When RhV<sub>2</sub>Se<sub>4</sub> (C2/m) is calculated with time-dependent r2SCAN, the energy of the dominant peak in the electron energy-loss spectrum from time-dependent DFT is 21.6 eV.
We ran time-dependent r2SCAN on Sc2FeC2 (C2/m) and found that its energy of the dominant peak in the electron energy-loss spectrum from time-dependent DFT is 19.3 eV.
When antifluorite Mg<sub>2</sub>Si is calculated with time-dependent r2SCAN, the energy of the dominant peak in the electron energy-loss spectrum from time-dependent DFT is 13.2 eV.
When Cu<sub>3</sub>Ru<sub>4</sub>O<sub>12</sub> (Im-3) is calculated with time-dependent r2SCAN, the energy of the dominant peak in the electron energy-loss spectrum from time-dependent DFT is 28.5 eV.
When α-Al<sub>2</sub>O<sub>3</sub> (R-3c) is calculated with time-dependent r2SCAN, the energy of the dominant peak in the electron energy-loss spectrum from time-dependent DFT is 25.9 eV.
When Ba<sub>2</sub>YIrO<sub>6</sub> (Fm-3m) is calculated with time-dependent LDA, the energy of the dominant peak in the electron energy-loss spectrum from time-dependent DFT is 27.1 eV.
When Mn<sub>3</sub>Fe<sub>3</sub>(PO<sub>4</sub>)<sub>4</sub> (P-1) is calculated with time-dependent r2SCAN, the energy of the dominant peak in the electron energy-loss spectrum from time-dependent DFT is 24.4 eV.
We ran time-dependent r2SCAN on AlCr<sub>4</sub>Se<sub>8</sub> (F-43m) and found that its energy of the dominant peak in the electron energy-loss spectrum from time-dependent DFT is 19.7 eV.
We ran time-dependent r2SCAN on epsilon-FeSi and found that its energy of the dominant peak in the electron energy-loss spectrum from time-dependent DFT is 23.9 eV.
We ran time-dependent r2SCAN on DyMgAl (P-62m) and found that its energy of the dominant peak in the electron energy-loss spectrum from time-dependent DFT is 13.2 eV.
We ran time-dependent r2SCAN on MgRu<sub>4</sub>Si<sub>3</sub> (P4/mmm) and found that its energy of the dominant peak in the electron energy-loss spectrum from time-dependent DFT is 24.6 eV.
When YMn2Si2 (I4/mmm) is calculated with time-dependent r2SCAN, the energy of the dominant peak in the electron energy-loss spectrum from time-dependent DFT is 18.4 eV.
When Ba<sub>3</sub>Pt<sub>4</sub>As<sub>4</sub> (Immm) is calculated with time-dependent r2SCAN, the energy of the dominant peak in the electron energy-loss spectrum from time-dependent DFT is 24.9 eV.
When Pu<sub>2</sub>Sn (P6<sub>3</sub>/mmc) is calculated with time-dependent r2SCAN, the energy of the dominant peak in the electron energy-loss spectrum from time-dependent DFT is 14.0 eV.
When Heusler Fe<sub>2</sub>TiSi is calculated with time-dependent r2SCAN, the energy of the dominant peak in the electron energy-loss spectrum from time-dependent DFT is 22.8 eV.
We ran time-dependent LDA on Li<sub>2</sub>Sm<sub>2</sub>Si<sub>3</sub> (Cmcm) and found that its energy of the dominant peak in the electron energy-loss spectrum from time-dependent DFT is 15.1 eV.